First-principles data

1. bare W(110), bis(ethylcyclopentadienyl)ruthenium adsorbed, 1.13 nm² cell: r2SCAN+rVV10 (remark: crowded by its periodic images; the adsorbed molecule has a nearly broken bond) shortest distance from the molecule's Ru to the surface's W 2.47 angstrom, shortest distance from the molecule's C to the surface's W 2.15 angstrom, percentage elongation of the most stretched Ru-C bond of the adsorbate 53 %, net molecular charge in the adsorbed state (Bader partitioning) -2.19 e